Relaxed structures from a DFT study of a neutral Bi atom on Si's site in clean Si(001)-2×1, with its top two layers of Ge

They can include metastable forms and reference structures, such as a clean host or a free molecule. Learned potentials proposed many of the starting structures, and made any amorphous part.

A slab (BiGe32H32Si191, net moment 1 μB), relaxed in r2SCAN+rVV10 with the first 64 atoms held:
256
Lattice="15.3748 0 0 0 15.3748 0 0 0 32.5" pbc="T T F"
H 1.133 1.922 6
H 2.711 1.922 6
H 4.977 1.922 6
H 6.554 1.922 6
H 8.82 1.922 6
H 10.398 1.922 6
H 12.664 1.922 6
H 14.242 1.922 6
H 1.133 5.766 6
H 2.711 5.766 6
H 4.977 5.766 6
H 6.554 5.766 6
H 8.82 5.766 6
H 10.398 5.766 6
H 12.664 5.766 6
H 14.242 5.766 6
H 1.133 9.609 6
H 2.711 9.609 6
H 4.977 9.609 6
H 6.554 9.609 6
H 8.82 9.609 6
H 10.398 9.609 6
H 12.664 9.609 6
H 14.242 9.609 6
H 1.133 13.453 6
H 2.711 13.453 6
H 4.977 13.453 6
H 6.554 13.453 6
H 8.82 13.453 6
H 10.398 13.453 6
H 12.664 13.453 6
H 14.242 13.453 6
Si 0 1.922 6.968
Si 3.844 1.922 6.968
Si 7.687 1.922 6.968
Si 11.531 1.922 6.968
Si 0 5.766 6.968
Si 3.844 5.766 6.968
Si 7.687 5.766 6.968
Si 11.531 5.766 6.968
Si 0 9.609 6.968
Si 3.844 9.609 6.968
Si 7.687 9.609 6.968
Si 11.531 9.609 6.968
Si 0 13.453 6.968
Si 3.844 13.453 6.968
Si 7.687 13.453 6.968
Si 11.531 13.453 6.968
Si 0 0 8.327
Si 3.844 0 8.327
Si 7.687 0 8.327
Si 11.531 0 8.327
Si 0 3.844 8.327
Si 3.844 3.844 8.327
Si 7.687 3.844 8.327
Si 11.531 3.844 8.327
Si 0 7.687 8.327
Si 3.844 7.687 8.327
Si 7.687 7.687 8.327
Si 11.531 7.687 8.327
Si 0 11.531 8.327
Si 3.844 11.531 8.327
Si 7.687 11.531 8.327
Si 11.531 11.531 8.327
Si 1.922 0 9.677
Si 5.766 0 9.687
Si 9.609 0 9.681
Si 13.453 0 9.687
Si 1.922 3.843 9.682
Si 5.766 3.843 9.687
Si 9.609 3.843 9.682
Si 13.453 3.843 9.687
Si 1.922 7.687 9.68
Si 5.766 7.687 9.687
Si 9.609 7.687 9.682
Si 13.453 7.687 9.687
Si 1.922 11.532 9.682
Si 5.766 11.532 9.687
Si 9.609 11.532 9.682
Si 13.453 11.532 9.687
Si 1.921 1.918 11.035
Si 5.766 1.921 11.049
Si 9.609 1.921 11.039
Si 13.453 1.921 11.049
Si 1.921 5.766 11.036
Si 5.765 5.765 11.047
Si 9.61 5.766 11.039
Si 13.454 5.766 11.047
Si 1.921 9.608 11.036
Si 5.765 9.609 11.047
Si 9.61 9.609 11.038
Si 13.454 9.609 11.047
Si 1.921 13.457 11.035
Si 5.766 13.454 11.049
Si 9.609 13.454 11.039
Si 13.453 13.454 11.049
Si 0.007 1.917 12.4
Si 3.836 1.917 12.398
Si 7.694 1.92 12.404
Si 11.525 1.92 12.403
Si 0.006 5.765 12.401
Si 3.837 5.767 12.4
Si 7.693 5.765 12.402
Si 11.526 5.765 12.402
Si 0.006 9.609 12.401
Si 3.837 9.609 12.4
Si 7.693 9.61 12.402
Si 11.526 9.61 12.401
Si 0.008 13.457 12.4
Si 3.836 13.459 12.399
Si 7.694 13.454 12.404
Si 11.525 13.455 12.404
Si 0.006 0 13.767
Si 3.834 0 13.767
Si 7.694 0 13.766
Si 11.52 0 13.767
Si 0.016 3.839 13.755
Si 3.83 3.84 13.75
Si 7.699 3.843 13.762
Si 11.526 3.844 13.76
Si 0.009 7.687 13.761
Si 3.833 7.688 13.762
Si 7.692 7.687 13.76
Si 11.524 7.688 13.761
Si 0.016 11.535 13.755
Si 3.83 11.535 13.75
Si 7.698 11.531 13.762
Si 11.525 11.532 13.76
Si 1.919 0 15.144
Si 5.765 0 15.11
Si 9.606 0 15.145
Si 13.449 0 15.112
Si 1.925 3.842 15.137
Si 5.758 3.834 15.087
Si 9.614 3.843 15.141
Si 13.463 3.833 15.092
Si 1.92 7.687 15.141
Si 5.763 7.688 15.104
Si 9.608 7.687 15.135
Si 13.453 7.687 15.103
Si 1.925 11.532 15.137
Si 5.758 11.54 15.087
Si 9.614 11.531 15.141
Si 13.463 11.542 15.092
Si 5.752 5.75 16.437
Si 13.47 5.752 16.439
Si 5.751 9.625 16.438
Si 13.469 9.623 16.44
Si 1.922 1.924 16.509
Si 5.763 1.928 16.457
Si 9.61 1.925 16.511
Si 13.452 1.924 16.463
Si 1.925 5.764 16.506
Si 9.613 5.77 16.505
Si 1.924 9.611 16.506
Si 9.612 9.605 16.505
Si 5.763 13.447 16.456
Si 9.61 13.45 16.511
Si 1.922 13.45 16.509
Si 13.452 13.451 16.462
Si 3.869 1.921 17.845
Si 7.659 1.933 17.841
Si 15.35 1.926 17.846
Si 7.647 5.734 17.816
Si 11.577 5.74 17.821
Si 3.871 5.764 17.844
Si 15.353 5.759 17.843
Si 3.87 9.611 17.844
Si 7.647 9.641 17.816
Si 11.576 9.634 17.821
Si 15.353 9.615 17.843
Si 7.659 13.442 17.84
Si 15.35 13.449 17.845
Si 3.869 13.454 17.845
Si 11.556 13.453 17.85
Si 11.555 1.922 17.85
Si 7.49 7.687 19.086
Si 11.768 7.687 19.109
Si 3.891 0 19.207
Si 7.643 0 19.177
Si 11.574 -0.001 19.213
Si 15.347 0 19.197
Si 3.874 3.844 19.203
Si 7.638 3.846 19.226
Si 11.563 3.845 19.216
Si 15.327 3.845 19.213
Si -0.001 7.687 19.194
Si 3.885 7.687 19.206
Si 3.874 11.531 19.203
Si 7.638 11.529 19.226
Si 11.563 11.53 19.216
Si 15.326 11.53 19.213
Si 1.929 0 20.485
Si 9.59 0 20.461
Si 1.916 3.842 20.488
Si 9.605 3.791 20.504
Si 1.938 7.687 20.486
Si 1.916 11.533 20.488
Si 9.605 11.584 20.504
Si 5.785 -0.001 20.634
Si 13.474 -0.001 20.638
Bi 9.631 7.686 20.621
Si 5.745 3.839 20.653
Si 13.438 3.838 20.653
Si 5.752 7.687 20.66
Si 13.532 7.687 20.666
Si 5.745 11.534 20.653
Si 13.438 11.536 20.653
Si 1.925 1.921 21.821
Si 9.609 1.877 21.811
Si 1.932 5.766 21.818
Si 1.933 9.61 21.815
Si 1.925 13.454 21.823
Si 9.61 13.498 21.812
Si 5.777 1.912 22.024
Si 13.451 1.913 22.026
Si 5.777 5.759 22.038
Si 13.466 5.758 22.039
Si 5.779 9.614 22.037
Si 13.467 9.616 22.038
Si 5.776 13.461 22.025
Si 13.451 13.46 22.027
Si 9.636 5.473 22.107
Si 9.637 9.9 22.103
Ge 11.457 1.785 23.331
Ge 11.458 13.593 23.332
Ge 3.794 1.785 23.356
Ge 0.059 2.053 23.361
Ge 7.756 2.053 23.361
Ge 0.076 5.623 23.368
Ge 3.79 5.902 23.36
Ge 3.791 9.477 23.358
Ge 0.078 9.745 23.366
Ge 0.057 13.315 23.363
Ge 7.756 13.32 23.36
Ge 3.794 13.595 23.359
Ge 7.686 5.61 23.492
Ge 11.568 5.88 23.501
Ge 11.568 9.499 23.499
Ge 7.688 9.762 23.491
Ge 8.682 -0.001 24.189
Ge 2.883 3.841 24.204
Ge 0.987 7.684 24.202
Ge 8.665 7.685 24.216
Ge 2.882 11.538 24.202
Ge 0.978 15.372 24.198
Ge 10.628 3.828 24.304
Ge 10.628 11.551 24.305
Ge 3.341 0.003 25.049
Ge 11.04 0.002 25.037
Ge 0.52 3.835 25.055
Ge 8.221 3.774 25.121
Ge 3.349 7.69 25.05
Ge 11.003 7.689 25.106
Ge 0.519 11.532 25.055
Ge 8.221 11.597 25.12

A slab (BiGe32H32Si191, net moment 1 μB), relaxed in r2SCAN+rVV10 with the first 64 atoms held:
256
Lattice="15.3748 0 0 0 15.3748 0 0 0 32.5" pbc="T T F"
H 1.133 1.922 6
H 2.711 1.922 6
H 4.977 1.922 6
H 6.554 1.922 6
H 8.82 1.922 6
H 10.398 1.922 6
H 12.664 1.922 6
H 14.242 1.922 6
H 1.133 5.766 6
H 2.711 5.766 6
H 4.977 5.766 6
H 6.554 5.766 6
H 8.82 5.766 6
H 10.398 5.766 6
H 12.664 5.766 6
H 14.242 5.766 6
H 1.133 9.609 6
H 2.711 9.609 6
H 4.977 9.609 6
H 6.554 9.609 6
H 8.82 9.609 6
H 10.398 9.609 6
H 12.664 9.609 6
H 14.242 9.609 6
H 1.133 13.453 6
H 2.711 13.453 6
H 4.977 13.453 6
H 6.554 13.453 6
H 8.82 13.453 6
H 10.398 13.453 6
H 12.664 13.453 6
H 14.242 13.453 6
Si 0 1.922 6.968
Si 3.844 1.922 6.968
Si 7.687 1.922 6.968
Si 11.531 1.922 6.968
Si 0 5.766 6.968
Si 3.844 5.766 6.968
Si 7.687 5.766 6.968
Si 11.531 5.766 6.968
Si 0 9.609 6.968
Si 3.844 9.609 6.968
Si 7.687 9.609 6.968
Si 11.531 9.609 6.968
Si 0 13.453 6.968
Si 3.844 13.453 6.968
Si 7.687 13.453 6.968
Si 11.531 13.453 6.968
Si 0 0 8.327
Si 3.844 0 8.327
Si 7.687 0 8.327
Si 11.531 0 8.327
Si 0 3.844 8.327
Si 3.844 3.844 8.327
Si 7.687 3.844 8.327
Si 11.531 3.844 8.327
Si 0 7.687 8.327
Si 3.844 7.687 8.327
Si 7.687 7.687 8.327
Si 11.531 7.687 8.327
Si 0 11.531 8.327
Si 3.844 11.531 8.327
Si 7.687 11.531 8.327
Si 11.531 11.531 8.327
Si 1.922 0 9.677
Si 5.766 0 9.687
Si 9.609 0 9.681
Si 13.452 0 9.687
Si 1.922 3.843 9.682
Si 5.766 3.843 9.687
Si 9.609 3.843 9.682
Si 13.453 3.843 9.687
Si 1.922 7.687 9.68
Si 5.765 7.687 9.687
Si 9.609 7.687 9.682
Si 13.453 7.687 9.687
Si 1.922 11.532 9.682
Si 5.766 11.532 9.687
Si 9.609 11.532 9.682
Si 13.453 11.532 9.687
Si 1.922 1.918 11.035
Si 5.766 1.921 11.049
Si 9.609 1.921 11.039
Si 13.452 1.921 11.049
Si 1.922 5.766 11.036
Si 5.765 5.765 11.047
Si 9.609 5.766 11.038
Si 13.453 5.766 11.047
Si 1.922 9.608 11.036
Si 5.765 9.609 11.047
Si 9.609 9.609 11.039
Si 13.453 9.609 11.047
Si 1.922 13.457 11.035
Si 5.766 13.454 11.049
Si 9.609 13.454 11.039
Si 13.452 13.454 11.049
Si 0.008 1.916 12.399
Si 3.836 1.917 12.4
Si 7.694 1.92 12.404
Si 11.524 1.921 12.404
Si 0.007 5.766 12.4
Si 3.837 5.766 12.401
Si 7.692 5.765 12.401
Si 11.526 5.765 12.402
Si 0.007 9.608 12.4
Si 3.837 9.61 12.401
Si 7.692 9.609 12.402
Si 11.525 9.61 12.402
Si 0.008 13.458 12.398
Si 3.836 13.458 12.4
Si 7.694 13.455 12.403
Si 11.524 13.455 12.404
Si 0.01 0 13.767
Si 3.838 0 13.767
Si 7.698 0 13.767
Si 11.524 0 13.766
Si 0.014 3.84 13.75
Si 3.827 3.84 13.755
Si 7.693 3.843 13.76
Si 11.52 3.844 13.762
Si 0.011 7.687 13.762
Si 3.835 7.688 13.761
Si 7.695 7.687 13.761
Si 11.526 7.688 13.76
Si 0.014 11.535 13.75
Si 3.827 11.536 13.755
Si 7.693 11.531 13.76
Si 11.52 11.532 13.762
Si 1.925 0 15.144
Si 5.769 0 15.112
Si 9.612 0 15.145
Si 13.454 0 15.11
Si 1.918 3.842 15.138
Si 5.756 3.833 15.092
Si 9.605 3.844 15.141
Si 13.461 3.834 15.087
Si 1.924 7.688 15.141
Si 5.765 7.687 15.103
Si 9.611 7.687 15.135
Si 13.455 7.687 15.104
Si 1.918 11.533 15.137
Si 5.756 11.542 15.092
Si 9.605 11.532 15.141
Si 13.461 11.54 15.087
Si 5.749 5.752 16.439
Si 13.467 5.75 16.438
Si 5.749 9.623 16.439
Si 13.467 9.624 16.437
Si 1.922 1.924 16.509
Si 5.766 1.924 16.462
Si 9.609 1.925 16.511
Si 13.456 1.928 16.456
Si 1.92 5.764 16.506
Si 9.606 5.77 16.505
Si 1.919 9.611 16.506
Si 9.606 9.605 16.505
Si 13.456 13.447 16.457
Si 1.922 13.451 16.509
Si 5.766 13.451 16.463
Si 9.609 13.45 16.511
Si 3.869 1.925 17.845
Si 7.663 1.922 17.85
Si 11.56 1.933 17.84
Si 15.349 1.921 17.845
Si 7.643 5.74 17.821
Si 11.572 5.734 17.816
Si 3.866 5.759 17.843
Si 15.348 5.764 17.844
Si 3.866 9.615 17.843
Si 7.642 9.634 17.821
Si 11.572 9.641 17.815
Si 15.348 9.611 17.844
Si 3.869 13.449 17.845
Si 11.559 13.442 17.841
Si 7.663 13.453 17.85
Si 15.349 13.454 17.845
Si 7.45 7.688 19.109
Si 11.729 7.688 19.085
Si 3.871 0 19.197
Si 7.645 0 19.213
Si 11.575 0 19.177
Si 15.327 0 19.208
Si 3.892 3.845 19.213
Si 7.655 3.844 19.216
Si 11.58 3.846 19.227
Si 15.345 3.844 19.203
Si 3.845 7.688 19.194
Si 15.333 7.687 19.206
Si 3.892 11.53 19.213
Si 7.655 11.53 19.216
Si 11.58 11.529 19.226
Si 15.345 11.531 19.203
Si 1.914 0.001 20.485
Si 9.629 -0.001 20.46
Si 1.928 3.842 20.488
Si 9.613 3.79 20.504
Si 1.905 7.688 20.486
Si 1.928 11.533 20.488
Si 9.613 11.583 20.503
Si 5.744 0 20.638
Si 13.434 0.001 20.634
Bi 9.587 7.686 20.62
Si 5.781 3.838 20.654
Si 13.474 3.841 20.653
Si 5.686 7.687 20.666
Si 13.467 7.688 20.66
Si 5.781 11.537 20.653
Si 13.474 11.536 20.653
Si 1.919 1.921 21.822
Si 9.609 1.875 21.812
Si 1.911 5.766 21.816
Si 1.911 9.61 21.817
Si 1.919 13.455 21.821
Si 9.61 13.497 21.81
Si 5.767 1.914 22.027
Si 13.443 1.914 22.025
Si 5.751 5.759 22.038
Si 13.439 5.761 22.038
Si 5.752 9.617 22.039
Si 13.441 9.616 22.038
Si 5.767 13.461 22.026
Si 13.441 13.463 22.024
Si 9.582 5.474 22.105
Si 9.583 9.899 22.104
Ge 7.761 1.782 23.331
Ge 7.761 13.59 23.331
Ge 0.049 1.78 23.359
Ge 3.786 2.058 23.363
Ge 11.462 2.055 23.36
Ge 3.766 5.628 23.366
Ge 0.053 5.898 23.359
Ge 0.053 9.473 23.36
Ge 3.767 9.75 23.367
Ge 3.786 13.32 23.362
Ge 11.462 13.322 23.361
Ge 0.05 13.59 23.357
Ge 11.53 5.613 23.492
Ge 7.65 5.877 23.5
Ge 7.651 9.495 23.5
Ge 11.532 9.765 23.491
Ge 2.865 0.001 24.198
Ge 10.537 0.001 24.189
Ge 0.962 3.837 24.202
Ge 2.856 7.689 24.202
Ge 10.554 7.69 24.217
Ge 0.962 11.534 24.203
Ge 8.589 3.824 24.306
Ge 8.591 11.547 24.303
Ge 8.179 -0.001 25.036
Ge 0.502 15.372 25.049
Ge 3.325 3.841 25.055
Ge 10.996 3.778 25.119
Ge 0.494 7.685 25.05
Ge 8.215 7.686 25.107
Ge 3.325 11.538 25.055
Ge 10.998 11.6 25.12

A slab (BiGe32H32Si191, net moment 1 μB), relaxed in r2SCAN+rVV10 with the first 64 atoms held:
256
Lattice="15.3748 0 0 0 15.3748 0 0 0 32.5" pbc="T T F"
H 1.133 1.922 6
H 2.711 1.922 6
H 4.977 1.922 6
H 6.554 1.922 6
H 8.82 1.922 6
H 10.398 1.922 6
H 12.664 1.922 6
H 14.242 1.922 6
H 1.133 5.766 6
H 2.711 5.766 6
H 4.977 5.766 6
H 6.554 5.766 6
H 8.82 5.766 6
H 10.398 5.766 6
H 12.664 5.766 6
H 14.242 5.766 6
H 1.133 9.609 6
H 2.711 9.609 6
H 4.977 9.609 6
H 6.554 9.609 6
H 8.82 9.609 6
H 10.398 9.609 6
H 12.664 9.609 6
H 14.242 9.609 6
H 1.133 13.453 6
H 2.711 13.453 6
H 4.977 13.453 6
H 6.554 13.453 6
H 8.82 13.453 6
H 10.398 13.453 6
H 12.664 13.453 6
H 14.242 13.453 6
Si 0 1.922 6.968
Si 3.844 1.922 6.968
Si 7.687 1.922 6.968
Si 11.531 1.922 6.968
Si 0 5.766 6.968
Si 3.844 5.766 6.968
Si 7.687 5.766 6.968
Si 11.531 5.766 6.968
Si 0 9.609 6.968
Si 3.844 9.609 6.968
Si 7.687 9.609 6.968
Si 11.531 9.609 6.968
Si 0 13.453 6.968
Si 3.844 13.453 6.968
Si 7.687 13.453 6.968
Si 11.531 13.453 6.968
Si 0 0 8.327
Si 3.844 0 8.327
Si 7.687 0 8.327
Si 11.531 0 8.327
Si 0 3.844 8.327
Si 3.844 3.844 8.327
Si 7.687 3.844 8.327
Si 11.531 3.844 8.327
Si 0 7.687 8.327
Si 3.844 7.687 8.327
Si 7.687 7.687 8.327
Si 11.531 7.687 8.327
Si 0 11.531 8.327
Si 3.844 11.531 8.327
Si 7.687 11.531 8.327
Si 11.531 11.531 8.327
Si 1.921 3.843 9.682
Si 5.765 3.842 9.687
Si 9.609 3.842 9.682
Si 13.454 3.843 9.687
Si 1.921 7.689 9.682
Si 5.766 7.689 9.687
Si 9.609 7.689 9.682
Si 13.454 7.688 9.687
Si 1.92 11.535 9.68
Si 5.766 11.533 9.687
Si 9.609 11.533 9.683
Si 13.454 11.535 9.685
Si 1.92 15.37 9.68
Si 5.766 15.373 9.688
Si 9.609 15.373 9.683
Si 13.455 15.37 9.685
Si 1.915 1.916 11.032
Si 5.765 1.92 11.048
Si 9.61 1.92 11.04
Si 13.46 1.916 11.042
Si 1.919 5.766 11.038
Si 5.762 5.766 11.046
Si 9.612 5.766 11.037
Si 13.456 5.765 11.047
Si 1.915 9.615 11.032
Si 5.765 9.611 11.048
Si 9.61 9.611 11.039
Si 13.46 9.615 11.041
Si 1.922 13.453 11.043
Si 9.609 13.453 11.043
Si 5.765 13.453 11.052
Si 13.453 13.453 11.052
Si 0.005 1.918 12.406
Si 3.829 1.907 12.391
Si 7.692 1.918 12.405
Si 11.535 1.907 12.391
Si 0.006 5.765 12.407
Si 3.835 5.766 12.401
Si 7.692 5.765 12.396
Si 11.529 5.766 12.401
Si 0.006 9.613 12.405
Si 3.829 9.624 12.391
Si 7.692 9.614 12.404
Si 11.535 9.624 12.391
Si 0.006 13.452 12.407
Si 3.839 13.453 12.408
Si 7.692 13.452 12.408
Si 11.526 13.453 12.408
Si 3.815 3.828 13.74
Si 11.547 3.828 13.741
Si 3.811 7.704 13.742
Si 11.544 7.703 13.742
Si 3.831 -0.001 13.77
Si 7.693 -0.001 13.77
Si 11.524 -0.001 13.769
Si 0.01 3.841 13.766
Si 7.697 3.847 13.758
Si 0.007 7.69 13.764
Si 7.694 7.685 13.756
Si 0.01 11.532 13.769
Si 3.835 11.533 13.768
Si 7.697 11.531 13.772
Si 11.528 11.533 13.768
Si 0.007 15.373 13.768
Si 1.922 3.839 15.147
Si 5.745 3.804 15.071
Si 9.634 3.805 15.106
Si 13.459 3.839 15.113
Si 1.915 7.692 15.147
Si 5.743 7.728 15.072
Si 9.628 7.727 15.106
Si 13.456 7.692 15.112
Si 1.924 11.533 15.148
Si 5.766 11.535 15.113
Si 9.613 11.534 15.146
Si 13.456 11.534 15.114
Si 1.918 15.372 15.148
Si 5.763 15.371 15.113
Si 9.607 15.372 15.146
Si 13.453 15.372 15.114
Si 5.558 5.767 16.322
Si 9.814 5.767 16.373
Si 1.918 1.918 16.516
Si 5.754 1.916 16.474
Si 9.618 1.915 16.522
Si 13.457 1.918 16.467
Si 1.898 5.765 16.512
Si 13.479 5.766 16.462
Si 1.918 9.612 16.516
Si 5.755 9.616 16.476
Si 9.619 9.616 16.522
Si 13.457 9.612 16.468
Si 1.921 13.452 16.519
Si 5.764 13.453 16.474
Si 9.611 13.453 16.52
Si 13.455 13.453 16.471
Si 7.661 1.869 17.847
Si 7.662 9.668 17.847
Si 3.86 1.91 17.858
Si 11.564 1.91 17.855
Si 15.35 1.921 17.856
Si 3.817 5.769 17.872
Bi 7.66 5.764 17.878
Si 11.612 5.769 17.872
Si 15.35 5.761 17.864
Si 3.86 9.615 17.859
Si 11.564 9.615 17.856
Si 15.35 9.614 17.856
Si 7.663 13.45 17.856
Si 15.35 13.449 17.857
Si 3.867 13.456 17.857
Si 11.558 13.456 17.856
Si 3.868 3.832 19.213
Si 11.564 3.831 19.208
Si 15.328 3.838 19.226
Si 3.889 7.7 19.227
Si 11.585 7.7 19.225
Si 15.349 7.691 19.211
Si 3.867 11.536 19.217
Si 11.557 11.535 19.213
Si 15.326 11.531 19.226
Si 7.639 11.557 19.241
Si 7.66 15.349 19.226
Si 3.889 15.37 19.23
Si 11.579 15.371 19.227
Si 15.348 15.373 19.212
Si 7.642 3.622 19.395
Si 7.668 7.911 19.385
Si 1.925 -0.001 20.507
Si 9.619 0 20.511
Si 1.916 3.84 20.509
Si 1.926 7.691 20.509
Si 1.913 11.532 20.508
Si 9.61 11.534 20.514
Si 9.649 3.82 20.559
Si 9.662 7.715 20.568
Si 13.475 -0.001 20.654
Si 5.7 3.816 20.716
Si 13.433 3.839 20.658
Si 5.744 7.714 20.715
Si 13.478 7.689 20.659
Si 5.736 11.535 20.666
Si 13.43 11.53 20.655
Si 5.78 15.371 20.666
Si 1.927 1.918 21.842
Si 1.923 5.766 21.834
Si 1.924 9.612 21.842
Si 1.916 13.453 21.841
Si 9.607 13.457 21.842
Si 9.635 1.897 21.88
Si 9.6 5.765 21.856
Si 9.629 9.641 21.887
Si 13.452 1.916 22.04
Si 13.45 5.763 22.033
Si 13.452 9.611 22.04
Si 13.447 13.452 22.032
Si 5.749 1.893 22.083
Si 5.769 5.765 22.061
Si 5.745 9.637 22.082
Si 5.758 13.453 22.051
Ge 3.768 1.768 23.408
Ge 11.497 1.764 23.411
Ge 7.751 2.05 23.389
Ge 0.059 2.056 23.368
Ge 0.057 5.627 23.364
Ge 7.748 5.629 23.393
Ge 3.776 5.9 23.38
Ge 11.474 5.89 23.375
Ge 3.765 9.486 23.406
Ge 11.498 9.478 23.416
Ge 0.056 9.744 23.373
Ge 7.743 9.753 23.396
Ge 0.046 13.315 23.369
Ge 7.745 13.315 23.376
Ge 3.773 13.589 23.384
Ge 11.47 13.584 23.369
Ge 2.868 3.84 24.225
Ge 10.574 3.83 24.223
Ge 0.96 7.684 24.216
Ge 8.652 7.692 24.228
Ge 2.845 11.542 24.233
Ge 10.569 11.532 24.231
Ge 0.954 15.369 24.22
Ge 8.661 15.365 24.231
Ge 0.504 3.844 25.056
Ge 8.215 3.837 25.072
Ge 3.317 7.681 25.074
Ge 11.012 7.671 25.067
Ge 0.484 11.534 25.063
Ge 8.205 11.542 25.077
Ge 11.022 15.347 25.085
Ge 3.304 15.359 25.086
